Computed values

NbPdTa (P4/mbm), 1/1 SL / SCAN / formation energy: -0.14 eV per atom
Ir2Rh2TaTiZn2 (P-4m2), 1/1 SL / OFR2 (remark: doubtful: it includes the strain energy of another functional's geometry) / formation energy: -0.67 eV per atom
CGdRh3 (Pm-3m) / MS-B86bl (remark: doubtful: it includes the strain energy of another functional's geometry) / formation energy: -0.43 eV per atom
Al2NbTi (P4/mmm), 2/2 SL / PET-OMat-S (machine-learned potential) / formation energy: -0.35 eV per atom
Ca2Co3NiSr2 (Pmm2), 1/1 SL / MACE-MPA-0 (machine-learned potential) / formation energy: 0.15 eV per atom
ordered CuAl0.5Ga0.5O2 (P2/c), 2/2 SL / TPSS (remark: doubtful: it includes the strain energy of another functional's geometry) / formation energy: -1.73 eV per atom
CoMnOs2Sn8 (P4212), 2/2 SL / SevenNet-0 (machine-learned potential) / formation energy: -0.03 eV per atom
Bi2NiRhSr (P4/nmm) / SevenNet-l3i5 (machine-learned potential) / formation energy: -0.37 eV per atom